First-principles data

## Ga₂S₂Te (I4₁md, #109), point defect Ti_Ga, 1 in 12
r2SCAN+D3(BJ) results
total magnetization of the cell: 1 Bohr magnetons
highest spin moment of any atom: 0.806 Bohr magnetons

## ScInN2 (C2/c), neutral N interstitial, 32-atom cell
WC results
total magnetization of the cell: 1 Bohr magnetons
highest spin moment of any atom: 0.260 Bohr magnetons

## K₂LiBO₃ (P1, #1), point defect P_O (site 3 of 3), 1 in 18
WC results
total magnetization of the cell: 1 Bohr magnetons
highest spin moment of any atom: 0.679 Bohr magnetons

## Sc₇NiI₁₂ (R3̄, #148), neutral point defect Scᵢ, 40-atom cell
DFT (PBEsol) results
remark: doubtful
total magnetization of the cell: 0.215 Bohr magnetons
highest spin moment of any atom: 0.169 Bohr magnetons

## PdFeCl₄ (I4̄, #82), point defect Cr_Fe, 1 in 4
WC results
remark: doubtful: the moment doesn't fit the electron count, so bands are partly filled on this k-mesh
total magnetization of the cell: 14.36 Bohr magnetons
highest spin moment of any atom: 3.411 Bohr magnetons

## In₂Ga₅As₆Sb (Imm2, #44), neutral point defect V_As (site 6 of 6), 28-atom cell
r2SCAN meta-GGA results
remark: doubtful
total magnetization of the cell: 0.406 Bohr magnetons
highest spin moment of any atom: 0.045 Bohr magnetons

## stannite-type CZTS, point defect Fe_Sn, 1 in 4
r2SCAN meta-GGA results
total magnetization of the cell: 4.001 Bohr magnetons
highest spin moment of any atom: 3.587 Bohr magnetons

## hexagonal InGaO3 (P63/mmc), Na substituting for In, 1 in 6
r2SCAN meta-GGA results
total magnetization of the cell: 2 Bohr magnetons
highest spin moment of any atom: 0.231 Bohr magnetons

## orthorhombic magnesium germanium nitride, point defect Cd_Ge, 1 in 8
PBEsol+SOC results
total magnetization of the cell: 1.998 Bohr magnetons
highest spin moment of any atom: 0.326 Bohr magnetons
largest absolute orbital contribution to an atom's magnetic moment: 0.006 Bohr magnetons

## Ba₃ScTi₂O₉ (P3̄m1, #164), neutral point defect Sc_Ti, 30-atom cell
TASK results
remark: doubtful
total magnetization of the cell: 3 Bohr magnetons

## Ag₂FeSnSe₄ (Pmn2₁, #31), point defect Sb_Sn, 1 in 4
DFT (PBEsol) results
remark: doubtful
total magnetization of the cell: 0.258 Bohr magnetons
highest spin moment of any atom: 3.046 Bohr magnetons

## MgCdZn2O4 (I-4), As substituting for O, 1 in 16
r2SCAN+D3(BJ)-ATM results
remark: doubtful
total magnetization of the cell: 0.333 Bohr magnetons
highest spin moment of any atom: 0.112 Bohr magnetons